Simulation summary

Calculations on Pb at the Si position in alpha-quartz SiO₂ (space group No. 154) with DFT (r2SCAN) yield a distance from the Pb atom to its nearest neighbour, O (charge +1) of 1.96 Å, a displacement of the Pb atom from the lattice site (charge +1) of 0.69 Å, a distance from the Pb atom to its nearest neighbour, O (charge 0) of 2.00 Å, a displacement of the Pb atom from the lattice site (charge 0) of 0.15 Å, a distance from the Pb atom to its nearest neighbour, O (charge -1) of 2.14 Å and a displacement of the Pb atom from the lattice site (charge -1) of 0.25 Å.
With DD-RSH-CAM, we obtain for Pb at the Sn position in cassiterite (SnO₂) (remark: this charge state isn't settled) a distance from the Pb atom to its nearest neighbour, O (charge +2) of 2.02 Å, a displacement of the Pb atom from the lattice site (charge +2) of 0.37 Å, a distance from the Pb atom to its nearest neighbour, O (charge +1) of 2.05 Å, a displacement of the Pb atom from the lattice site (charge +1) of 0.17 Å, a distance from the Pb atom to its nearest neighbour, O (charge 0) of 2.12 Å and a displacement of the Pb atom from the lattice site (charge 0) of 0.00 Å.
With DFT (r2SCAN), we obtain for Pb at the Mg position in MgO a distance from the Pb atom to its nearest neighbour, O (charge +2) of 2.13 Å and a displacement of the Pb atom from the lattice site (charge +2) of 0.00 Å.
Calculations on Pb at the Zn position in ZnInGaO₄ (space group No. 160) with hybrid DFT (HSE06) yield a distance from the Pb atom to its nearest neighbour, O (charge +2) of 2.05 Å, a displacement of the Pb atom from the lattice site (charge +2) of 0.04 Å, a distance from the Pb atom to its nearest neighbour, O (charge +1) of 2.15 Å, a displacement of the Pb atom from the lattice site (charge +1) of 0.04 Å, a distance from the Pb atom to its nearest neighbour, O (charge 0) of 2.26 Å and a displacement of the Pb atom from the lattice site (charge 0) of 0.12 Å.
With DD-RSH-CAM, we obtain for Pb at the Zr position in HfZrO₄ (space group No. 65) (remark: this charge state isn't settled) a distance from the Pb atom to its nearest neighbour, O (charge +2) of 2.03 Å, a displacement of the Pb atom from the lattice site (charge +2) of 0.35 Å, a distance from the Pb atom to its nearest neighbour, O (charge +1) of 2.09 Å, a displacement of the Pb atom from the lattice site (charge +1) of 0.14 Å, a distance from the Pb atom to its nearest neighbour, O (charge 0) of 2.13 Å and a displacement of the Pb atom from the lattice site (charge 0) of 0.00 Å.
With DFT (r2SCAN), we obtain for Pb at the Zr position in t-ZrO₂ (remark: this charge state isn't settled) a distance from the Pb atom to its nearest neighbour, O (charge +2) of 2.10 Å and a displacement of the Pb atom from the lattice site (charge +2) of 0.05 Å.
With hybrid DFT (HSE06), we obtain for Pb at the Ti position in anatase TiO₂ (remark: this charge state isn't settled) a distance from the Pb atom to its nearest neighbour, O (charge +4) of 2.02 Å, a displacement of the Pb atom from the lattice site (charge +4) of 0.20 Å, a distance from the Pb atom to its nearest neighbour, O (charge +3) of 2.03 Å, a displacement of the Pb atom from the lattice site (charge +3) of 0.09 Å, a distance from the Pb atom to its nearest neighbour, O (charge 0) of 2.08 Å and a displacement of the Pb atom from the lattice site (charge 0) of 0.00 Å.
With hybrid DFT (HSE06), we obtain for Pb at the Y position in cubic Y₂O₃ (8a site, CN = 6 (O), d_avg = 2.28 Å) a distance from the Pb atom to its nearest neighbour, O (charge +1) of 2.20 Å, a displacement of the Pb atom from the lattice site (charge +1) of 0.00 Å, a distance from the Pb atom to its nearest neighbour, O (charge -2) of 2.50 Å, a displacement of the Pb atom from the lattice site (charge -2) of 0.34 Å, a distance from the Pb atom to its nearest neighbour, O (charge -3) of 2.47 Å and a displacement of the Pb atom from the lattice site (charge -3) of 0.64 Å.
Calculations on Pb at the Hf position in HfO₂ (space group No. 137) with DFT (r2SCAN) (remark: this charge state isn't settled) yield a distance from the Pb atom to its nearest neighbour, O (charge +2) of 2.06 Å, a displacement of the Pb atom from the lattice site (charge +2) of 0.26 Å, a distance from the Pb atom to its nearest neighbour, O (charge 0) of 2.11 Å, a displacement of the Pb atom from the lattice site (charge 0) of 0.00 Å, a distance from the Pb atom to its nearest neighbour, O (charge -2) of 2.42 Å and a displacement of the Pb atom from the lattice site (charge -2) of 0.00 Å.